DFT results

The (110) surface plane of YTaO4 (yttrium tantalate) [Pmn2_1] (film thickness 9.7 Å) was studied in TASK (remark: doubtful: the cells may differ in a second way, such as a distortion that only some of them made, so their differences needn't come from the stated change), where its computed band gap equals 4.32 eV. When bulk YTaO4 (phase not stated) is measured, the optical gap is 5.2 eV (luminescence excitation spectrum).

AgCu2GaSc4(10-10) surface [R-3m] (film thickness 6.7 Å) was studied in HSE06, where its computed band gap equals 0.00 eV.